Computed values

* interstitial F at the (112)[1-10] symmetric tilt grain boundary in C11b MoSi2, segregant areal density 1.22 nm^-2: r²SCAN nearest-neighbor F-Si distance (shortest) 1.74 angstrom, nearest-neighbor F-Mo distance (shortest) 2.13 angstrom, net atomic charge of the F solute from Bader analysis -0.92 e, change in grain boundary normal expansion with respect to the clean boundary 0.04 angstrom
* C15 ZrMo2: LAK (remark: not checked against measurements) Sharvin conductance per unit area through the (001) plane 0.607 ×10¹⁵ S/m², Sharvin conductance per unit area through the (110) plane 0.614 ×10¹⁵ S/m², Sharvin conductance per unit area through the (111) plane 0.599 ×10¹⁵ S/m², mean ballistic G/A, averaged over all planes 0.612 ×10¹⁵ S/m²
* monoclinic HfO2 in P21/c, Ir_Hf, net magnetization 1 μB (q = -4), 0 μB (q = -5), metastable geometry for q = -4: DD-r2SCAN (remark: it has rearranged away from the named sites; one charge is never the lowest (negative U); an unsure charge correction; the host also self-traps holes; such values missed their lab check) classical (Franck-Condon) emission energy for radiative hole capture at charge -5 3.87 eV, vertical optical transition energy for hole ionization at q = -4 6.15 eV
* Ru (0001), bare, reaction [C2H3O2]* + Ru(chd)(CO)3 → [C2H3O2]Ru(chd)(CO)2* + CO (Ru(chd)(CO)3 = tricarbonyl(1,3-cyclohexadiene)ruthenium) at a full inhibitor layer of acetic acid (bound by AcOH → C2H3O2* + ½ H2; 7.6 per nm²), cell footprint 1.57 nm²: rev-vdW-DF2//r2SCAN+rVV10 (remark: not checked against measurements; an unconfirmed saddle) apparent barrier (transition state vs. separated reactants) 1.97 eV, activation barrier relative to the adsorbed state 2.36 eV
* interstitial C at the metastable form of the coincidence interface of Al3Sc(111) with N-terminated wurtzite AlN(000-1), energetically preferred interstitial site, solute coverage of one atom per 1.16 nm², surface unit cells matched 4:13, relative rotation 13.9°, 3.2% and 3.2% strain on AlN: r²SCAN (remark: not checked against measurements; an idealized interface, with no sites tried inside the AlN; the clean interface may be only metastable) ΔE for moving the solute from an interstitial site in bulk Al3Sc to the segregation site (negative = downhill) -1.68 eV
* alpha-quartz SiO2 in P3221, Zr_Si-Vac_O, charge -1, spin 1/2, about C1 symmetry, nucleus: O with 2 Si at 1.60 to 1.62 Å, 3.63 Å from the atom with the most spin: HSE06 p-orbital spin population in the atom's PAW sphere 0.003 electrons
* the Σ55 (756)[11-2] symmetric tilt grain boundary in bcc W: LAK + Landauer transport (remark: the same calculation in r2SCAN missed its lab check) RA product 1.58 fΩ m², mean electron reflectance 53.8 %, Landauer conductance per unit cross-sectional area 0.3395 ×10¹⁵ S/m²
* unsupported (001) nanosheet comprising 6 cationic layers of orthorhombic Pca21-Hf0.5Zr0.5O2, [001] polar axis, layer-by-layer Hf/Zr ordering, HF adsorption on both faces (1 per face per 26 Å²), faces assigned by as-cut polarity: HSE06 on r2SCAN+rVV10 geometries (remark: not checked against measurements) ΔE_bulk of the parent phase relative to the m-phase (P21/c) 67.1 meV per cation
* ordered Sc0.125Al0.875N in Cm, Cl_i, ordered alloy: G₀W₀@r2SCAN + r2SCAN relaxation energies (remark: a lower state may be missing; not converged with the cell's size; a charge may not be stable; the host's gap may be too narrow; the guest may have taken a host atom's site; not checked against measurements) charge-state transition level (+/2+) referenced to the VBM 1.68 eV
* gas-phase dissociative ionization e⁻ + Al(acac)3 → Al(acac)2⁺ + acac + 2 e⁻, acac: acetylacetonato: r2SCAN-D4//ωB97X-D3(BJ) (remark: not checked against measurements) 0 K thermochemical threshold energy 9.05 eV
* beta-Si3N4 in P63/m, Au on Si's site, net spin 1 μB at charge -2 and 0 μB at charge -3: DD-r2SCAN (remark: such values missed their lab check) Franck–Condon energy EFC in final charge state -2, from the ground-state geometry of initial charge state -3 1.03 eV, Huang–Rhys factor in charge state -2, starting from the geometry of charge state -3 60, accepting-mode phonon energy ħΩ for charge state -2, along the -2/-3 configuration coordinate 14 meV, Franck–Condon energy EFC in final charge state -3, from the ground-state geometry of initial charge state -2 0.89 eV, Huang–Rhys factor in charge state -3, starting from the geometry of charge state -2 52, accepting-mode phonon energy ħΩ for charge state -3, along the -2/-3 configuration coordinate 14 meV
* amorphous Ga-Zn-O with Ga:Zn = 1:2, O atom (bonded to 1 Ga and 2 Zn; 2.90 Å from the defect) at an O vacancy holding one H (charge -1; as H on metal; the missing O was bonded to 2 Ga and 1 Zn; nearest metals Ga at 1.6 Å, Ga at 1.7 Å, Zn at 2.1 Å, Zn at 2.6 Å and Zn at 3.5 Å): r²SCAN (remark: such values missed their lab check; a learned potential made the glass; metals trap two of the electrons, and in HSE06 such forms are almost never as stable as charge +1) electric quadrupole coupling constant C_Q of the O-17 nucleus 4.60 MHz, EFG asymmetry parameter η 0.45
* WOS⁻ + O dissociation channel of electron attachment to an isolated WO2S molecule: r2SCAN-D4//ωB97X-D3(BJ) (remark: not checked against measurements) 0 K thermochemical threshold energy 4.36 eV
* AlN(10-10) clean surface, reaction AlCH3(g) → AlCH3* (adsorption of a growth species), cell cross-section 1.23 nm² parallel to the surface: RPBE//r2SCAN+rVV10 (remark: not checked against measurements) adsorbate binding energy Eb (negative if bound) -2.36 eV
* hexagonal La2O3, H_i-O_i, charge 0, spin 1/2, about Cs symmetry, nucleus: O with 1 O at 2.02 Å and 4 La at 2.32 to 2.54 Å, with the most spin: HSE06 (remark: this charge is never the stable one) p-orbital spin population in the atom's PAW sphere 0.434 electrons
* isolated Mo adatom on a freestanding 2H-phase MoS2 monolayer biaxially stretched by 2%: HSE06 (remark: the same atoms are lower as another defect; the spin is unsure; such sites, shapes and spins missed their lab check) net spin magnetic moment (q = 0) 4 Bohr magnetons
* polar orthorhombic ZrO2 (space group 29) with cation-site Ca at 6.25% and compensating O vacancies on 3.12% of the O sublattice, mechanically free, single Zr30Ca2O62 SQS, monodomain, long axis as 1, polarization as 3, sign of P taken from the fluorite reference: PBEsol (remark: not checked against measurements; the polar phase is strongly distorted) piezoelectric coefficient d33 0.7 pm/V, piezoelectric coefficient d31 5.8 pm/V, piezoelectric coefficient d32 -4.5 pm/V, piezoelectric coefficient d15 3.8 pm/V, piezoelectric coefficient d24 13.6 pm/V, substrate-clamped piezoelectric response d33,f along c 0.78 pm/V
* zinc-blende AlP in F-43m, interstitial O, neutral, 1e20 defects/cm³: r2SCAN + T-matrix and Boltzmann transport (remark: this method missed its lab check; may not be converged in the phonon mesh; rough, as an atom is too loosely held to be harmonic; its structure depends on the supercell's size) lattice thermal conductivity reduction at 300 K 44 %, increase in thermal resistivity at 300 K 7.4 m K/kW
* 4H-SiC(0001) slab with every top-layer silicon atom terminated by one OH group, MoF6 adsorbed, cell footprint 0.98 nm²: r2SCAN+rVV10 (remark: not checked against measurements; an electron probably moves on adsorption; on the hexagonally stacked one of this polytype's two terraces) adsorption energy of the intact molecule, negative when bound -0.34 eV
* the gas-phase dissociation SiMeCl3 → SiCl3 + CH3: ωB97M-V//ωB97X-D3(BJ) (remark: not checked against measurements) BDE(0 K) 4.08 eV
* an isolated pair of neutral Si and Hf atoms, lowest electronic state found, head-on collision, by centre-of-mass energy: scalar-relativistic ωB97M-V (remark: not checked against measurements; lacks spin-orbit coupling, which matters here) r_min(E = 1 eV) 1.820 angstrom, r_min(E = 3 eV) 1.727 angstrom, r_min(E = 10 eV) 1.538 angstrom, r_min(E = 30 eV) 1.306 angstrom, r_min(E = 100 eV) 1.037 angstrom
* Al(111) with 3.6 F per nm² on its terrace, etch step *AlF2 + *F → AlF3(g) (the Al is an adatom, and takes F from the terrace), 1.10 nm² cell: r2SCAN+rVV10 (remark: not checked against measurements) ΔE_rxn (to separated products) 0.71 eV, ΔE to the adsorbed final state, prior to desorption -0.25 eV, reaction energy of the product desorption step 0.96 eV, reaction energy with the product kept adsorbed in its lowest-energy geometry found -0.87 eV, negative of the adsorption energy of the gaseous product in its most stable adsorbed form found 1.58 eV
* gas-phase ligand exchange Ru(EtCp)2 + AlCl3 → Ru(EtCp)Cl + Al(EtCp)Cl2: transition-state theory with Eckart tunneling on ωB97M-V//ωB97X-D3(BJ) (remark: not checked against measurements; in ωB97M-V at 300 °C it's limited by the products' separation, so only an upper bound) log10 rate constant (cm3 molecule-1 s-1, 100 °C, high-P limit) -40.8, log10 rate constant (cm3 molecule-1 s-1, 200 °C, high-P limit) -33.7, log10 rate constant (cm3 molecule-1 s-1, 300 °C, high-P limit) -29.1, log10 rate constant (cm3 molecule-1 s-1, 400 °C, high-P limit) -25.8
* amorphous In-Zn-O with In:Zn = 1:3, Zn atom (bonded to 4 O; to 3 O without the defect; 2.60 Å from the defect) at an O vacancy holding two H (charge +2; as one H on metal and a hydroxyl; the missing O was bonded to 2 In and 2 Zn; nearest metals Zn at 1.8 Å, Zn at 2.3 Å, In at 2.5 Å, In at 2.6 Å and Zn at 2.8 Å): LAK on r2SCAN geometries (remark: such values missed their lab check; a learned potential made the glass) ⁶⁷Zn quadrupolar coupling constant C_Q 40.4 MHz
* Σ59 (7-13)[11-2] symmetrical tilt grain boundary in face-centered cubic copper: RPBE (remark: the same calculation in r2SCAN missed its lab check) specific grain boundary energy 0.828 J/m^2
* O at an interstitial site in amorphous In-Ga oxide (In:Ga = 1:1 at. ratio), at a site where it rests at charge 0 as a peroxide ion, with O bonded to In at 2.17 Å, In at 2.19 Å, and O bonded to Ga at 1.96 Å, Ga at 2.20 Å, In at 2.29 Å: HSE06 (relaxed in HSE06) (remark: a learned potential made the glass; not checked against measurements, and a related check on crystals missed; one site in one model) effective U of the defect -1.07 eV
* a-InGaZnO (In:Ga:Zn = 2:3:1), O atom (of a hydroxyl; neighbours Ga at 2.01 Å (which has 5 O), Zn at 2.05 Å (5 O), Ga at 2.14 Å (5 O); H at 1.000 Å; 1.0 Å from the defect) at interstitial H (charge -1; as a hydroxyl; nearest metals Zn at 2.5 Å, Ga at 2.5 Å, Ga at 2.6 Å, Ga at 2.8 Å and Ga at 3.2 Å): LAK on r2SCAN geometries (remark: such values missed their lab check; a learned potential made the glass; metals trap two of the electrons, and in HSE06 such forms are almost never as stable as charge +1) electric quadrupole coupling constant C_Q of the O-17 nucleus -5.05 MHz, EFG asymmetry parameter η 0.58
* ZrO2 with the monoclinic P21/c structure and dual cation substitution by Al (6.25%) and V (6.25%), 0 GPa, Zr28Al2V2O64 quasirandom supercell, single configuration: r²SCAN (remark: not checked against measurements) ε∞ (mean) 4.94
* gaseous Rh(O)H, name: hydridooxorhodium: binary-encounter-Bethe (BEB) theory on Hartree-Fock orbitals with an ωB97M-V threshold (remark: not checked against measurements; Hartree-Fock's electronic state may differ from DFT's) ionization rate constant Kiz for Maxwellian electrons at Te = 2 eV 2e-16 m³/s, ionization rate constant Kiz for Maxwellian electrons at Te = 3 eV 1.5e-15 m³/s, ionization rate constant Kiz for Maxwellian electrons at Te = 5 eV 9.4e-15 m³/s, ionization rate constant Kiz for Maxwellian electrons at Te = 10 eV 4.7e-14 m³/s
* Cu(dmap)2 adsorbed on Al-terminated θ-CuAl2(001) precovered with 3.8 CH3 per nm², 1.83 nm² cell, dmap: 1-dimethylamino-2-propoxide: rev-vdW-DF2 (remark: the surface itself rearranges; the layer rearranges into a higher form than its reference, and a lower one may exist; the search may have missed a lower arrangement of the layer) shortest Cu-Al distance (adsorbate Cu, surface Al) 2.38 angstrom, shortest O-Al distance (adsorbate O, surface Al) 1.81 angstrom, shortest N-Al distance (adsorbate N, surface Al) 2.27 angstrom, longest C-C bond length in the adsorbate 1.54 angstrom, intra-adsorbate Cu–O bond length 2.19 angstrom, maximum C–O bond distance in the adsorbate 1.46 angstrom
* InGaZnO4 in a low-density amorphous state at 5.24 g/cm³, O atom (bonded to 1 In, 1 Ga and 2 Zn; 2.88 Å from the defect) at an O vacancy (charge +2; the missing O was bonded to 1 In, 1 Ga and 1 Zn; nearest metals In at 2.5 Å, Zn at 2.7 Å, Ga at 2.8 Å, Zn at 3.0 Å and In at 3.1 Å): r²SCAN (remark: not checked against measurements; a learned potential made the glass; without the cell's charged background, about 0.2 eV higher per unit of positive charge; with the core hole its sign may differ) initial-state chemical shift of the O 1s binding energy from its mean in the defect-free film 1.08 eV, defect-induced initial-state shift in the O 1s binding energy of the same atom 0.58 eV
* t-HfO2:Er (P42/nmc) with 12.5% Er on the cation sublattice and 3.12% charge-compensating V_O on the O sublattice, 0 GPa, Hf28Er4O62 quasirandom supercell, single configuration: r2SCAN+rVV10 (remark: not checked against measurements; the tetragonal cell is distorted, and is tetragonal only on average) min(apc, bpc, cpc) 5.099 angstrom, median of the three pseudocubic lattice parameters 5.102 angstrom, largest pseudocubic lattice parameter 5.121 angstrom